Compound & Symmetry & System & Functional & Remark & Result \\
\hline
tetragonal Al$_2$S$_3$ & - & - & Boltzmann equation in r2SCAN & - & fractional contribution of intermode tunnelling to κ$_{ph}$ at room temperature from the phonon Boltzmann equation in r2SCAN 10.06 %; ratio of κ$_L$ in the most conductive direction to that in the least conductive at room temperature (Boltzmann transport, r²SCAN) 1.06; minimum principal component of κ$_{ph}$(300 K) from the BTE at the r²SCAN level 5.82 W m⁻¹ K⁻¹; mean fractional phonon linewidth at room temperature from r²SCAN Boltzmann transport calculations 1.51 %; direction-averaged lattice contribution to the thermal conductivity at room temperature from Boltzmann transport theory at the r2SCAN level 6.05 W m⁻¹ K⁻¹; r2SCAN orientationally averaged lattice thermal conductivity κ$_{lat}$ for 20 nm grains at room temperature 2.27 W m⁻¹ K⁻¹ \\
Zr$_2$SiN & #194 & - & PBEsol with the coupling to phonons & - & linear specific heat coefficient 5.96 mJ/(mol K²) \\
Sr$_3$GaN$_3$ & #176 & bands: hse06, direction: fastest, kelvin: 300, field: 300, length: 50, mass: 0.5 & ensemble Monte Carlo (on r2SCAN's valleys corrected by HSE06, with an input set by hand) & with an input chosen by hand & average electron velocity over the first 50 nm at 300 kV/cm 1.03 10⁷ cm/s; Monte Carlo electron mobility along the field 75 cm²/Vs \\
BiIn$_3$S$_6$ & #11 & - & r2SCAN+rVV10 & - & ΔE$_f$ -0.7 eV/atom \\
TiTa3 & Immm & - & DFT (r2SCAN) & - & atomic volume 18 A^3/atom \\
Li$_3$CuO$_3$ & #136 & - & a photodiode's simulation (drift-diffusion, with HSE06's gap and AMSET on r2SCAN+U's bands) & for evenly absorbed light, since the calculation absorbs none & photodiode 3 dB bandwidth 0.10 GHz; saturation current density J$_{sat}$ 26.8 A/cm² \\
Tb2Fe3Al & R-3m & - & DFT (r2SCAN) & 4f moments left out & maximum magnetic moment on an individual atom 2.56 μ_B; magnetization 0.00 T; absolute spin polarisation at the Fermi level 0.00 %; magnetic energy difference ΔE = E$_{other}$ − E$_{FM}$ (lowest-energy other order) -105 meV per magnetic atom \\
Cu2CdO4 & I41/a & - & r2SCAN+U+rVV10 & - & density ρ 6.84 g/cm3; ΔE vs. competing phases -6 meV per atom \\
YPO4 & P21/c & - & DFT (r2SCAN) & - & high-frequency dielectric constant ε$_∞$ (r2SCAN) 3.27 \\
Heusler Co$_2$ZrSn & - & - & DFT (r2SCAN) & - & width of the hyperbolic energy window 0.00 eV; CIELAB chroma 5; lightness index L* 76.3; red–green coordinate a* 4; b* value -2; lowest plasma energy E$_p$ over electric-field directions 3.18 eV \\
ilmenite-type MnSnO$_3$ & - & - & Boltzmann equation in r2SCAN+U & - & off-diagonal share of the phonon thermal conductivity at room temperature in an r2SCAN+U BTE calculation 3.60 %; average phonon linewidth-to-frequency ratio at room temperature from the Boltzmann transport equation with r2SCAN+U 1.91 % \\
Sb$_3$O$_3$Se & #148 & - & DFT (r2SCAN) & - & elastic shear modulus 22 GPa; Young's modulus (Y) 49 GPa \\